Simulation summary

When CsSiS3 [P-1] (on the lattice of CsSiSe3) is calculated with HSE06, the mean nearest-neighbour distance is 2.365 Å and the average distance from the S site to the atoms in its nearest-neighbour shell is 2.135 Å. When CsBrF$_{6}$ [R$\bar{3}$m, No. 166] (biaxially strained by +2.25% in the (11$\bar{2}$0) plane, cell otherwise fixed) is calculated with HSE06, the mean nearest-neighbour distance is 2.053 Å, the minimum first-shell coordination distance d$_{min}$ of Cs is 3.395 Å and the longest center-to-vertex distance in the Cs coordination polyhedron is 3.454 Å. When Cs3FrI4 [Cmmm, No. 65] (in the unit cell of FrCs3Br4) is calculated with r2SCAN, the mean nearest-neighbour distance is 3.660 Å and the mean bond length between the I site and its 6 nearest neighbours is 3.678 Å. When B11 AgTi [P4/nmm, No. 129] (applied [100]–[001] shear of +3.6%) is calculated with r2SCAN, the mean nearest-neighbour distance is 2.819 Å, the minimum first-shell coordination distance d$_{min}$ of Ag is 2.869 Å and the longest center-to-vertex distance in the Ag coordination polyhedron is 2.971 Å. When BeCaAsH [P3m1, No. 156] (in the unit cell of SrBeAsH) is calculated with r2SCAN, the mean nearest-neighbour distance is 1.930 Å and the mean bond length between the Ca site and its 3 nearest neighbours is 2.375 Å. When InSi2 [R-3m] (on the lattice of InGa2) is calculated with r2SCAN (remark: doubtful: two programs disagree under PBEsol), the mean nearest-neighbour distance is 2.705 Å. When NiRh$_{2}$CoLa$_{2}$ [C2/m, No. 12] (+1.6% strain along the [010] axis, no transverse cell relaxation) is calculated with r2SCAN, the mean nearest-neighbour distance is 2.721 Å, the minimum first-shell coordination distance d$_{min}$ of Co is 2.569 Å and the longest center-to-vertex distance in the Co coordination polyhedron is 2.651 Å. When TlSbF$_{6}$ [R$\bar{3}$m, No. 166] (applied [1$\bar{1}$00]–[11$\bar{2}$0] shear of +3%) is calculated with r2SCAN, the mean nearest-neighbour distance is 2.020 Å, the minimum first-shell coordination distance d$_{min}$ of Tl is 2.884 Å and the longest center-to-vertex distance in the Tl coordination polyhedron is 3.152 Å. We ran r2SCAN on ZrZnCu$_{2}$Se$_{4}$ [I$\bar{4}$2m, No. 121] (applied [001]–[100] shear of +1.5%) and found that its mean nearest-neighbour distance is 2.444 Å, its minimum first-shell coordination distance d$_{min}$ of Zr is 2.558 Å and its longest center-to-vertex distance in the Zr coordination polyhedron is 2.563 Å. When CaPd2AsP3 [Imm2] (+2.4% biaxial strain in the (001) plane, other dimensions held) is calculated with r2SCAN, the mean nearest-neighbour distance is 2.405 Å, the minimum first-shell coordination distance d$_{min}$ of Pd is 2.387 Å and the longest center-to-vertex distance in the Pd coordination polyhedron is 2.835 Å. We ran r2SCAN on PdNiV$_{4}$ [Cmmm, No. 65] (biaxially strained by +3% in the (001) plane, cell otherwise fixed) and found that its mean nearest-neighbour distance is 2.606 Å, its minimum first-shell coordination distance d$_{min}$ of V is 2.606 Å and its longest center-to-vertex distance in the V coordination polyhedron is 2.935 Å. We ran r2SCAN on Sn$_{2}$Si$_{3}$C$_{4}$Ge [P3m1, No. 156] (+1% strain along the [11$\bar{2}$0] axis, no transverse cell relaxation) and found that its mean nearest-neighbour distance is 2.028 Å, its minimum first-shell coordination distance d$_{min}$ of Ge is 2.266 Å and its longest center-to-vertex distance in the Ge coordination polyhedron is 2.370 Å. We ran HSE06 on SnMgPb$_{2}$Te$_{4}$ [R3m, No. 160] (biaxially strained by +2% in the (11$\bar{2}$0) plane, cell otherwise fixed) and found that its mean nearest-neighbour distance is 3.069 Å, its minimum first-shell coordination distance d$_{min}$ of Te is 2.921 Å and its longest center-to-vertex distance in the Te coordination polyhedron is 3.448 Å. We ran r2SCAN on beta-PbO$_{2}$ [P4$_{2}$/mnm, No. 136] (+1.5% strain along the [100] axis, no transverse cell relaxation) and found that its mean nearest-neighbour distance is 2.183 Å, its minimum first-shell coordination distance d$_{min}$ of O is 2.183 Å and its longest center-to-vertex distance in the O coordination polyhedron is 2.185 Å. When AlInAgZr [Pmmm, No. 47] (in the unit cell of ZrZnInAl) is calculated with r2SCAN, the mean nearest-neighbour distance is 2.935 Å and the mean bond length between the Ag site and its 12 nearest neighbours is 2.960 Å. We ran r2SCAN on Ru$_{2}$W$_{2}$CN [Imm2, No. 44] (in the unit cell of Ti$_{2}$Ru$_{2}$CN) and found that its mean nearest-neighbour distance is 2.061 Å and its mean bond length between the W site and its 3 nearest neighbours is 2.100 Å. When GeSi$_{5}$C$_{6}$ [C222, No. 21] (in the unit cell of SnSi$_{5}$C$_{6}$) is calculated with r2SCAN, the mean nearest-neighbour distance is 1.925 Å and the mean bond length between the Ge site and its 4 nearest neighbours is 1.998 Å. When Sb$_{4}$Se$_{3}$ [R$\bar{3}$m, No. 166] (+2% strain along the [1$\bar{1}$00] axis, no transverse cell relaxation) is calculated with r²SCAN+D3(BJ), the mean nearest-neighbour distance is 2.857 Å, the minimum first-shell coordination distance d$_{min}$ of Se is 2.815 Å and the longest center-to-vertex distance in the Se coordination polyhedron is 3.013 Å. When Al$_{2}$LaSb [P4/mmm, No. 123] (in the unit cell of LaSn$_{2}$Sb) is calculated with r2SCAN, the mean nearest-neighbour distance is 3.309 Å and the mean bond length between the Al site and its 12 nearest neighbours is 3.414 Å. When In$_{4}$SbAs$_{5}$ [Imm2, No. 44] (in the unit cell of In$_{4}$GaAs$_{5}$) is calculated with r2SCAN, the mean nearest-neighbour distance is 2.587 Å and the mean bond length between the Sb site and its 4 nearest neighbours is 2.735 Å. When Ga$_{2}$Co$_{3}$Ge [Cmmm, No. 65] (applied [100]–[001] shear of +2.4%) is calculated with r2SCAN, the mean nearest-neighbour distance is 2.434 Å and the minimum first-shell coordination distance d$_{min}$ of Co is 2.417 Å. When InCuZnMgS$_{4}$ [I$\bar{4}$, No. 82] (applied [001]–[110] shear of +2.25%) is calculated with r2SCAN, the mean nearest-neighbour distance is 2.355 Å, the minimum first-shell coordination distance d$_{min}$ of S is 2.314 Å and the longest center-to-vertex distance in the S coordination polyhedron is 2.485 Å. When Cu$_{3}$AgPt [R3m, No. 160] (in the unit cell of NiAgCu$_{3}$) is calculated with r2SCAN, the mean nearest-neighbour distance is 2.507 Å and the mean bond length between the Pt site and its 12 nearest neighbours is 2.674 Å. When In$_{2}$Au$_{2}$Sb [P$\bar{3}$m1, No. 164] (-4.5% strain along the [11$\bar{2}$0] axis, no transverse cell relaxation) is calculated with r2SCAN, the mean nearest-neighbour distance is 2.771 Å, the minimum first-shell coordination distance d$_{min}$ of Au is 2.736 Å and the longest center-to-vertex distance in the Au coordination polyhedron is 2.945 Å. We ran HSE06 on PbZn$_{2}$O$_{4}$ [Cmmm, No. 65] (in the unit cell of Zn$_{2}$SnO$_{4}$) and found that its mean nearest-neighbour distance is 1.943 Å and its mean bond length between the Pb site and its 6 nearest neighbours is 2.140 Å. When Pb$_{2}$Rh [I4/mcm, No. 140] (in the unit cell of RhSn$_{2}$) is calculated with PBEsol, the mean nearest-neighbour distance is 2.785 Å and the mean bond length between the Pb site and its 15 nearest neighbours is 3.215 Å. We ran r2SCAN on zinc-blende BeS (biaxially strained by +2% in the (110) plane, cell otherwise fixed) and found that its mean nearest-neighbour distance is 2.129 Å, its minimum first-shell coordination distance d$_{min}$ of S is 2.129 Å and its longest center-to-vertex distance in the S coordination polyhedron is 2.148 Å. We ran r2SCAN on LiIr$_{2}$Zr [P4/mmm, No. 123] (in the unit cell of ZrIr$_{2}$Zn) and found that its mean nearest-neighbour distance is 2.743 Å and its mean bond length between the Li site and its 12 nearest neighbours is 2.812 Å. We ran r2SCAN on Ag2HgSiSe4 [I-42m] (+2.25% shear strain between [110] and [001]) and found that its mean nearest-neighbour distance is 2.429 Å, its minimum first-shell coordination distance d$_{min}$ of Se is 2.290 Å and its longest center-to-vertex distance in the Se coordination polyhedron is 2.723 Å. When K$_{6}$O$_{2}$Te [P$\bar{3}$1m, No. 162] (in the unit cell of K$_{6}$O$_{2}$Se) is calculated with HSE06, the mean nearest-neighbour distance is 2.664 Å and the mean bond length between the Te site and its 6 nearest neighbours is 3.439 Å. We ran r2SCAN on AgZn$_{5}$ [P4/mmm, No. 123] (in the unit cell of Au$_{5}$Ag) and found that its mean nearest-neighbour distance is 2.873 Å and its mean bond length between the Zn site and its 12 nearest neighbours is 2.903 Å. When Al$_{2}$BaH$_{2}$ [P$\bar{3}$m1, No. 164] (in the unit cell of BaGa$_{2}$H$_{2}$) is calculated with PBEsol (remark: doubtful), the mean nearest-neighbour distance is 1.896 Å and the average distance from the Al site to the atoms in its nearest-neighbour shell is 1.711 Å.